Calculated properties

TiO2 in the α-PbO2 structure with 1 Ti replaced by Te in a cell of 16 formula units, under stress-free conditions by HSE06 on r²SCAN+rVV10 geometries (remark: the same calculation in r2SCAN+rVV10 missed its lab check; these methods wrongly put other TiO2 phases below rutile; the α-PbO2-type cell's phonons weren't tested) -> E − E_rutile -11.3 meV per formula unit
Ge-substituted anatase TiO2 (1 Ge on Ti sites per 8 formula units), under stress-free conditions by DFT-PBEsol (remark: the same calculation in r2SCAN+rVV10 missed its lab check; these methods wrongly put other TiO2 phases below rutile) -> E − E_rutile -41.1 meV per formula unit
8-formula-unit anatase TiO2 cell containing 1 P_Ti and 1 N_O, lowest-energy config. found, stress σ = 0 by r²SCAN+rVV10 (remark: this method missed its lab check; these methods wrongly put other TiO2 phases below rutile) -> E − E_rutile -36.3 meV per formula unit
α-PbO2-structured TiO2 with 1 Ti replaced by Er and 1 O replaced by F in a cell of 8 formula units, lowest-energy config. found, stress σ = 0 by r²SCAN+rVV10 (remark: this method missed its lab check; these methods wrongly put other TiO2 phases below rutile; the α-PbO2-type cell's phonons weren't tested) -> E − E_rutile -41.9 meV per formula unit